Computed values

PBEsol ΔSCF on r2SCAN+rVV10 geometries gives a surface Ru atom (bonded to 6 Al and 4 Ru, and to O of the adsorbate; level with the adsorbate-free surface's top heavy atom) beside reacted Si(OEt)4 (split into C6H15O3Si (on Al and Ru) and C2H5O (on Al and Ru)) on bare RuAl(110) (coverage 1.00 per nm²) (remark: its lab check passed, but had no case like this; other products may be lower) a XPS chemical shift of Ru 3d5/2 from the substrate component of 0.09 eV.